Simulation summary

We ran PBEsol ΔSCF on r2SCAN+rVV10 geometries on a surface In atom (bonded to 4 O, and to F of the adsorbate; 1.2 Å below the adsorbate-free surface's top heavy atom) beside reacted ClF3 (split into ClF2 (on In and O) and F (on Zn)) on bare a-InGaZnO₄ surface (adsorption density 0.86 nm⁻²) (remark: its lab check passed, but had no case like this; one small patch, and a learned potential made the glass; its calibration, in a metal, may not carry over; other products may be lower) and found that its BE(In 3d5/2) relative to E_vac of the surface prior to adsorption (single-line experimental calibration) is 450.94 eV.

When surface-fluorinated bixbyite In₂O₃(111) (3.4 F_br/nm²) is calculated with PBEsol ΔSCF on r2SCAN+rVV10 geometries (remark: its lab check passed, but had no case like this; its calibration, in a metal, may not carry over), the In 3d5/2 core-electron binding energy (CEBE) in the slab interior at ~4 Å depth, referred to vacuum and anchored to one measured line is 449.72 eV.